formula & space group & system & theory & remark & result \\
\hline
hydroxylated w-ZnO(0001) with a bridging OH coverage of 5.6 nm⁻² & - & surface O atom (bonded to 3 Zn, and to Ga of the adsorbate; 0.1 Å above the adsorbate-free surface's top heavy atom) beside the adsorbed product of the step O-H* + O-GaMe2* → (O)2GaMe* + CH4 (earlier: GaMe3 binds at O-H and loses Me as CH4), adsorbed at an areal density of 0.92/nm² & r²SCAN on r²SCAN+rVV10 geometries & the slab has an unscreened polarization field; the product may have lower forms & Bader charge of O (ground state) -1.30 e; Bader charge of O (with the core hole, counting its charge) -0.81 e \\
regular O atom near the interface of Al2O3 on As-terminated In0.5Ga0.5As(001) & - & 1.0 Å into the amorphous Al2O3 from interface 1, the upper As-terminated (001) face of In0.5Ga0.5As against Al2O3, total charge +1, reaction: H in a bond of the channel → H on the interface's O & DFT-r2SCAN & one path at one site in one model; not checked against measurements & forward barrier 0.69 eV; reverse barrier 0.43 eV; reaction energy (final less initial state) 0.26 eV \\
the aqueous oxidation of the Si-Si bond of SiF-Si at a corner of a ten-atom cage cut from silicon and capped with H, as on a (111) face (a cluster model of silicon) by ClO⁻ & - & 3 further explicit waters, etchant at 1 mol/L, multistep oxidation & B3LYP-D4/C-PCM & this method missed its lab check; the vibrations don't confirm a saddle; only the oxidant's O transfer was searched, and its Cl transfer may be much faster & Gibbs energy rise at 25 °C (between the two points that set ωB97M-V's barrier) 48.2 kJ/mol \\
H/Ge(001)-(2×1) & - & reaction SiH3CH3(g) + H* → SiH2CH3* + H2(g) (exchange with a surface group; the two bonds swap partners) at a surface Sn atom next to Ge, slab model with a 2.56 nm² lateral cell & rev-vdW-DF2//r²SCAN+rVV10 & not checked against measurements; a lower path may exist & activation barrier (from the adsorbed state) 1.94 eV; transition-state energy (relative to the separated reactants) 1.70 eV; reverse barrier (from the adsorbed products) 2.17 eV; overall barrier (largest rise from any state to a later one, desorption included) 1.94 eV \\
CH3OH adsorbed on Rh(211) precovered with 9.4 CO per nm² & - & 1.07 nm² cell & rev-vdW-DF2 & - & shortest bond from adsorbate O to surface Rh 2.21 Å; longest C-H bond length within the adsorbate 1.10 Å; C-O bond length within the adsorbate 1.46 Å; O-H bond length within the adsorbate 0.98 Å \\
wurtzite Ga$_{0.67}$Sc$_{0.33}$N(0001) thin-film capacitor with its top and bottom Au(111) electrodes shorted together & - & film: 8 cation layers, single domain, alloy ordering: zigzag minority-cation chains, electrodes: FCC Au strained to film, interfaces: abrupt & RPBE on r²SCAN+rVV10 geometries & not checked against measurements & out-of-plane electric field in the film (negative if it opposes the polarization) -2.9 MV/cm \\
TiSi$_2$O$_6$ with an amorphous structure & - & reaction Ti-O + NH3 → Ti-NH2 + H-O of one molecule with one Ti-O bond, for cleavage of one typical Ti–O bond of length 1.79 Å, Ti center bound to 4 O, departing O bound to 1 Si and 1 Ti, Ti–O–Si angle 129° & r²SCAN+rVV10 & not checked against measurements; a learned potential made the glass; other bonds change too; the search is unsure in glasses with a metal & energy of the molecule beside the bond before it reacts (relative to the free gas and the empty glass) -1.14 eV \\
4H-silicon carbide & P6$_3$mc, #186 & Cl at the C position, 4H polytype, C(h) site, neutral charge state, 1 unpaired electron, defect concentration 1×10²⁰ cm⁻³ & r²SCAN + T-matrix and Boltzmann transport & this method missed its lab check; leaves out scattering by the defect's spin or reorientation & lattice thermal conductivity at 300 K (perpendicular to c) 228 W/(m K); lattice thermal conductivity at 300 K (along c) 198 W/(m K) \\
adsorbed atomic Cl on Al/Co-terminated, (110)-oriented CoAl predosed with P to a coverage of 5.5 × 10¹⁴ atoms/cm² & - & slab area 0.91 × 10⁻¹⁴ cm² per cell & optB88-vdW//rev-vdW-DF2 & the same calculation in rev-vdW-DF2 missed its lab check on clean surfaces & adsorption energy (negative if bound) -2.80 eV; change in adsorption energy from the clean surface (positive if weaker) 0.95 eV \\
cubic hafnium nitride & Fm$\bar{3}$m, #225 & Sb diffusing by the vacancy mechanism, N sublattice, paired with V_N, rich limits at the elemental references or the onset of spontaneous vacancy formation, other compounds not considered & PBEsol on r²SCAN geometries & the same calculation in r2SCAN missed its lab check; diffusion in real samples may be far faster & activation energy of diffusion with equilibrium vacancies (Hf-rich) 2.96 eV; activation energy of diffusion with equilibrium vacancies (N-rich) 4.85 eV \\
rutile SnO2 & P42/mnm & Al on Sn's site next to Sb on Sn's site, charge +1, spin 1/2, about C1 symmetry, nucleus: O with 1 Al at 2.12 Å and 2 Sn at 2.22 Å, with the most spin & DFT-HSE06 & - & isotropic ¹⁷O hyperfine coupling a -52.1 MHz; axial ¹⁷O hyperfine coupling b (A∥ = a + 2b) -130 MHz; quadrupole coupling eQVzz/h of ¹⁷O -13.0 MHz; field-gradient asymmetry η 0.03; net spin on the atom (in its Voronoi cell) 0.887 electrons; net s spin on the atom (in its PAW sphere) 0.013 electrons \\
CH$_3$CH$_2$I* → C$_2$H$_5$* + I* on Mo(110) already carrying 1.7 × 10¹⁴ C$_6$H$_6$/cm² & - & slab area 1.75 × 10⁻¹⁴ cm² per cell & rev-vdW-DF2 & not checked against measurements & reaction energy (each species adsorbed separately) -2.06 eV \\
shorted FeCAP made of (001)-oriented Pca21 Hf$_{0.5}$Zr$_{0.5}$O$_2$ and (111)-oriented, titanium-terminated TiN electrodes & - & 8 cation planes thick, ordered alloy, rock-salt TiN strained to fit the film, abrupt single-domain model, polarization counted from cubic fluorite, with W in place of all the outermost cations and 1 O added for each outermost cation at its top interface, polarized toward the top interface, planes counted from the interface that the polarization points away from & r²SCAN+rVV10 & not checked against measurements & out-of-plane polar cation-anion offset in cation plane 2 0.32 Å; out-of-plane polar cation-anion offset in cation plane 3 0.33 Å; out-of-plane polar cation-anion offset in cation plane 4 0.34 Å; out-of-plane polar cation-anion offset in cation plane 5 0.35 Å; out-of-plane polar cation-anion offset in cation plane 6 0.35 Å; out-of-plane polar cation-anion offset in cation plane 7 0.38 Å \\
Cl-terminated Si$_{0.5}$Ge$_{0.5}$(100)-(2×1) (one Cl per dimer atom) & - & C atom (in C2H5; bonded to 2 H and C, and to Si of the surface) of reacted AlEt3 (split into C4H10AlCl (with Cl from the slab, with no bond to the surface) and C2H5 (on Si)), adsorbed at an areal density of 0.82/nm² & r²SCAN+rVV10 & one random arrangement of the alloy; other products may be lower & shortest bond length C-H 1.09 Å; longest bond length C-H 1.10 Å; bond length C-C 1.52 Å; bond length C-Si (to the surface) 1.87 Å; height above the adsorbate-free surface's top heavy atom -0.2 Å \\
hydroxylated alpha-phase Al$_2$O$_3$ (0001) with 15.3 × 10¹⁴ bridging OH groups per cm² & - & C atom (in a molecule with no bond to the surface; bonded to O and 2 C; one of 6 alike) of intact adsorbed Ir(acac)3, adsorbed at an areal density of 0.73/nm² & r²SCAN ΔSCF on r²SCAN+rVV10 geometries & not checked against measurements & core-level C 1s binding-energy shift (relative to C bonded to O and 2 C in gaseous Ir(acac)3) -0.46 eV; initial-state part of the C 1s shift (relative to C bonded to O and 2 C in gaseous Ir(acac)3) 0.07 eV; final-state (screening) part of the C 1s shift (relative to C bonded to O and 2 C in gaseous Ir(acac)3) -0.53 eV \\
TaB2 & P6/mmm & Ga migration by the vacancy mechanism, on Ta's site, paired with a vacancy of Ta & DFT-r2SCAN & - & Bader charge of Ga (at the transition state) 0.66 e; magnetic moment of Ga (at the transition state) 0 μB; relaxation volume (at the transition state) 4.2 Å³; shortest Ga-B distance (at the transition state) 2.19 Å; shortest Ga-Ta distance (at the transition state) 2.45 Å \\